hydroxylated alpha-Al2O3 (0001) carrying 15.3 × 10¹⁴ bridging OH/cm², band of the symmetric Si-Cl stretch of Cl bonded to Si (mixed with the motion of the slab's own bonds; one mode per cell) at the reacting site after the step O-H* + SiCl4 → O-SiCl3* + HCl, computational cell 1.4 nm² in area by DFT-PBEsol (remark: not checked against measurements; the product may have lower forms; less sure, as it couples to atoms that were held) => infrared band strength per cell for out-of-plane polarisation 29 km/mol
RuCl2(ads) → RuCl(ads) + Cl(ads) over Si-precovered (14.4 per nm²) Ru/Si-terminated RuSi(110) of the CsCl type, slab area 0.97 × 10⁻¹⁴ cm² per cell by rev-vdW-DF2 (remark: this method missed its lab check on clean surfaces' barriers; an adsorbed state may be short-lived; the surface itself rearranges; the saddle has no imaginary mode on a rigid slab; a lower path, on which other bonds change too, may exist) => reverse barrier height, E_b,rev, from products at infinite separation on the surface 1.11 eV
amorphous In-Ga-Zn-O (In:Ga:Zn = 1:3:6), O atom (bonded to 2 Ga and 2 Zn; 3.11 Å from the defect) at an O vacancy (charge 0; the missing O was bonded to 4 Zn; nearest metals Zn at 1.6 Å, Zn at 1.8 Å, Zn at 1.9 Å, Zn at 2.6 Å and Ga at 3.5 Å) by DFT-r2SCAN (remark: not checked against measurements; a learned potential made the glass; with the core hole its sign may differ) => initial-state O 1s core-level binding energy shift relative to the O average in the defect-free film 0.45 eV, O 1s BE shift (initial state only, same atom, defective minus pristine) 0.09 eV
HCHO adsorbed on Mo(110) precovered with 1.1 PhMe per nm², slab area 1.75 × 10⁻¹⁴ cm² per cell by rev-vdW-DF2 => shortest interfacial C–Mo bond, adsorbate C to surface Mo 2.28 Å, shortest interfacial H–Mo bond, adsorbate H to surface Mo 2.09 Å, shortest interfacial O–Mo bond, adsorbate O to surface Mo 2.09 Å, d_max(C-H) within the adsorbate 1.15 Å, internal C-O bond length of the adsorbate 1.44 Å
gaseous YCl3(NMe3)⁻, doublet, anion of: trichloro(trimethylamine)yttrium by ωB97X-D3(BJ) => charge on the Y atom from Hirshfeld population analysis (HPA) 0.10 e, Hirshfeld charge q(Cl) per atom -0.37 e, sum of Hirshfeld atomic charges over the trimethylamine ligand 0.01 e, Hirshfeld spin density on Y 0.90, Hirshfeld spin density on each chlorine atom 0.02, Hirshfeld group spin population of N(CH3)3 0.03
β-ZrF4(100) with one added ZrF4 unit, reaction Zr* + F* + NH3(g) → Zr(NH2)* + HF(g) at the added Zr atom (originally bonded to 6 F), 1.54 nm² cell by RPBE//r²SCAN+rVV10 (remark: not checked against measurements) => reaction energy for uptake of the ligand 0.82 eV
bare (10-10) face of AlN, C atom (in C8H24N4Ta; bonded to 3 H and N; C-N 1.46 Å; one of 2 alike) of reacted Ta(NMe2)5 (split into C8H24N4Ta (on Al and N) and C2H6N (on Al)), surface concentration Γ = 0.59 nm⁻² by HSE06 ΔSCF on r²SCAN+rVV10 geometries (remark: not checked against measurements; other products may be lower) => ΔE_b C 1s relative to C bonded to 3 H and N in PDMAT vapor 1.48 eV
Gd-doped polar orthorhombic Hf0.75Zr0.25O2 (Pca2₁) with Gd on 12.5% of cation sites and charge-compensating vacancies on 3.12% of O sites, fully relaxed, single Hf21Zr7Gd4O62 SQS by r²SCAN+rVV10 (remark: not checked against measurements) => average high-frequency dielectric constant ε_∞ 4.69
Cl occupying the oxygen site in underdense a-InGaZnO4 (ρ = 5.24 g cm⁻³), O site with Ga–O = 1.82 Å and In–O = 2.15, 2.19 Å before defect formation by DD-PBE0 (remark: a learned potential made the glass; not checked against measurements; one site in one model) => Fermi level, counted upwards from the conduction band minimum, at which the ion takes two electrons and parts into a neutral O vacancy and a distant ion (charge +1) -0.14 eV
hydroxylated (001) surface of anatase TiO2 with 4.7 terminal OH groups per nm², surface Ti atom (bonded to 5 O, and to O of the adsorbate; 1.6 Å below the adsorbate-free surface's top heavy atom) beside intact adsorbed EtOH, surface concentration Γ = 0.78 nm⁻² by r²SCAN ΔSCF on r²SCAN+rVV10 geometries (remark: the real surface's full reconstruction is left out; its calibration, in a metal, may not carry over; less sure for a transition metal in a compound) => Ti 2p3/2 binding energy (referenced to the vacuum level of the adsorbate-free surface, calibrated to one measured line) 463.55 eV
hexagonal TaN [P-6m2, hexagonal], freestanding 1.56-nm-diameter nanowire oriented along the [2-1-10] direction, 52 atoms per unit cell, composition Ta26N26 by DFT-r2SCAN (remark: magnetic here, unlike the bulk, perhaps spuriously; another spin state competes) => DOS at E_F 0.223 states/(eV atom)
monoclinic (P21/c) ZrO2 with Ti on 12.5% of the cation sites, clamped to the polar phase's (111) plane at 0% biaxial strain, in its own lowest orientation, one quasi-random Zr28Ti4O64 cell by r²SCAN+rVV10 (remark: not checked against measurements; the monoclinic phase is strongly distorted) => energy referenced to the polar Pca21 film 21.1 meV per formula unit
HBr on an initially clean (110) surface of GaSb, non-dissociative adsorption, θ = 0.63 nm⁻² by r²SCAN+rVV10 (remark: at best metastable, as a reacted form is lower in r2SCAN+rVV10) => closest bonding distance of adsorbate Br to surface Ga 3.01 Å, largest Br-H bond length change, adsorbed minus free molecule 0.010 Å
bare (110) face of GaAs, surface Ga atom (bonded to 3 As, and to Co of the adsorbate; 0.3 Å below the adsorbate-free surface's top heavy atom) beside intact adsorbed CoCp(CO)2, surface concentration Γ = 0.74 nm⁻² by r²SCAN ΔSCF on r²SCAN+rVV10 geometries (remark: its lab check passed, but had no case like this) => binding energy offset of the gallium 2p3/2 photoemission peak from the substrate's own peak 0.09 eV, Ga 2p3/2 initial-state shift vs. the substrate line -0.05 eV, final-state relaxation term in BE(Ga 2p3/2) − BE(substrate Ga 2p3/2) 0.14 eV
single W adatom on Ti-substituted Ru(0001) (Ti in 1/4 of the top layer) by transition-state theory on RPBE with r²SCAN+rVV10's prefactor (remark: not checked against measurements; the added element's arrangement is assumed) => rate constant k_hop(25 °C) per path, easiest direction 1.1e-16 s⁻¹, rate constant k_hop(100 °C) per path, easiest direction 5.7e-11 s⁻¹, rate constant k_hop(250 °C) per path, easiest direction 0.00019 s⁻¹, rate constant k_hop(400 °C) per path, easiest direction 0.78 s⁻¹
a single Mg adatom on Ag(111), unreacted with the surface by RPBE (remark: the same calculation in r2SCAN+rVV10 missed its lab check) => adatom adsorption energy vs. free atom, sign chosen so that positive means bound 0.89 eV
cluster of 4 Mn atoms on the bare TaC(100) surface, unreacted adsorbed state by RPBE (remark: the same calculation in r2SCAN+rVV10 missed its lab check) => energy of the heaped or upright form relative to the flat-lying form 1.16 eV
amorphous In-Ga-Zn-O (In:Ga:Zn = 3:2:1), In atom (bonded to 6 O; 3.52 Å from the defect) at interstitial H (charge +1; as a hydroxyl; nearest metals Zn at 2.4 Å, In at 2.6 Å, Zn at 2.8 Å, Ga at 3.2 Å and Ga at 3.4 Å) by LAK on r²SCAN geometries (remark: such values missed their lab check, which had only other elements; a learned potential made the glass) => C_Q (e²qQ/h) of ¹¹⁵In 176 MHz
α-quartz SiO2 [P3221], Os on Si's site, charge +2, spin 1, about C2 symmetry, nucleus: Si with 4 O at 1.58 to 1.72 Å, 3.27 Å from the atom with the most spin, mean of 2 alike by DFT-HSE06 (remark: the ground state is unsure) => spin-up minus spin-down electron count in the atom's Voronoi cell 0.005 electrons, integrated s spin density inside the atomic PAW sphere 0.001 electrons, p contribution to the site's PAW-sphere spin magnetisation 0.002 electrons, atomic d spin population ρ_d (PAW sphere) 0.002 electrons
amorphous In-Ga-Zn-O (In:Ga:Zn = 1:1:2), In atom (bonded to 4 O; 3.97 Å from the defect) at an O vacancy (charge 0; the missing O was bonded to 2 In and 1 Ga; nearest metals Ga at 1.5 Å, In at 1.7 Å, In at 2.2 Å, Ga at 3.3 Å and Ga at 3.5 Å) by DFT-r2SCAN (remark: such values missed their lab check, which had only other elements; a learned potential made the glass) => C_Q (e²qQ/h) of ¹¹⁵In 272 MHz, EFG asymmetry parameter η 0.82
3C-SiC [F-43m, cubic], Na substitutional on C (NaC), charge state +2, 1 unpaired electron, off-center Na, free-carrier scattering neglected, defect concentration 1×10²⁰ cm⁻³ by PBEsol (partly with r²SCAN force constants) + T-matrix and Boltzmann transport (remark: the same calculation in r2SCAN missed its lab check on dopants that give free carriers; the defect's scattering is probably a little low; leaves out scattering by the defect's spin or reorientation; from a small supercell, whose images affect the defect strongly; rough, as an atom is too loosely held to be harmonic) => lattice contribution to thermal conductivity at 300 K including boundary scattering with L_b = 20 nm 26.7 W/(m K), lattice contribution to thermal conductivity at 300 K including boundary scattering with L_b = 100 nm 52.8 W/(m K), lattice contribution to thermal conductivity at 300 K including boundary scattering with L_b = 1000 nm 81.8 W/(m K)
amorphous In-Ga-Zn-O (In:Ga:Zn = 1:2:1), O atom (bonded to 2 In and 2 Zn; 3.45 Å from the defect) at interstitial H (charge -1; as H on metal; nearest metals In at 1.7 Å, Ga at 2.5 Å, Ga at 3.1 Å, Ga at 3.1 Å and In at 3.2 Å) by DFT-r2SCAN (remark: not checked against measurements; a learned potential made the glass; usually not the lowest form at this charge; without the cell's charged background, about 0.2 eV higher per unit of positive charge; with the core hole its sign may differ) => initial-state O 1s core-level binding energy shift relative to the O average in the defect-free film 0.31 eV, O 1s BE shift (initial state only, same atom, defective minus pristine) -0.05 eV
luzonite Ga3AlAs4 [P-43m], Sr on Al's site, an ordered alloy by DD-RSH-CAM (remark: not converged with the cell's size; a lower state may be missing; a charge may not be stable; this method missed its lab check) => (+1/0) donor level above the valence band 0.11 eV, (+1/0) donor level below the conduction band 1.78 eV
aqueous reaction in which NH3 breaks the Sn-O bond of the Sn(CH3)(OH)2-OSn(OH)2CH3 cluster (a model for a tin-oxo metal oxide resist), 3 extra explicit H2O, [etchant] = 1 M, incoming ligand coordinates to the metal first by LC-ωPBE-D3(BJ)/SMD//B3LYP-D4 (remark: this method missed its lab check; includes the metal's uptake of water; the metal may hold too few waters; forms with a further bridge, which can be much lower, were left out) => reactant-complex free energy at 25 °C, referenced to the free reactants -13.5 kJ mol⁻¹, free energy of the Sn–N bond-forming transition state TS1 relative to the isolated reactants at 25 °C 9.5 kJ mol⁻¹, intermediate free energy referenced to the free reactants (bond not yet broken, entering group other than water bonded to the metal, 25 °C) -32.1 kJ mol⁻¹, Gibbs energy of the Sn–O cleavage transition state (TS2) at 25 °C measured from the reactants at infinite separation -5.7 kJ mol⁻¹, relative Gibbs energy of the post-reaction complex (25 °C, separated reactants as zero) -11.6 kJ mol⁻¹